Calculated properties

compound; system; theory; remark; result
gas-phase dissociation MoCl2(NCMe)2⁻ (rearranged) → MoCl(NCMe)2⁻ + Cl; NCMe: acetonitrile; ωB97M-V//ωB97X-D3(BJ); "not checked against measurements; the ion may have a lower form"; 0 K dissociation energy 3.46 eV
single-layer α-In2Se3-structured GaInTe3 with atomic planes Te/Ga/Te/In/Te from the bottom up; the polar form is the one with its fourfold metal below, in a form with sixfold metals and the middle anion centred (AbCaB), on the polar form's lattice; DFT-LDA; "not checked against measurements; the gap closes away from the polar form, so it's sensitive to the k-mesh"; total energy minus that of the polar structure 325.17 meV per 5-atom cell
amorphous Ga-Zn mixed oxide with a molar Ga-to-Zn ratio of 2:1; "Zn atom (bonded to 4 O; 3.82 Å from the defect) at an O vacancy holding one H (charge -1; as H on metal; the missing O was bonded to 2 Ga and 2 Zn; nearest metals Ga at 1.8 Å, Zn at 2.1 Å, Zn at 2.1 Å, Ga at 2.4 Å and Ga at 3.3 Å)"; r²SCAN; "such values missed their lab check; a learned potential made the glass; metals trap two of the electrons; includes a lasting rearrangement of the glass"; "⁶⁷Zn NQCC (C_Q) 9.0 MHz; asymmetry parameter η of the electric field gradient tensor 0.50"
Ga substituting for Al near the interface of Al2O3 on Al0.25Ga0.75N(0001); 2.2 Å into the amorphous Al2O3 from interface 1, the Ga face, (0001), of Al0.25Ga0.75N against Al2O3, at a site bonded to 5 O; HSE; one site in one model; "total spin magnetisation in charge state 0 0.00 μ_B; nearest-neighbor distance of the Ga atom, to O, charge state 0 1.880 Å; partial charge of the gallium atom from intrinsic atomic orbitals, charge state 0 1.14 e"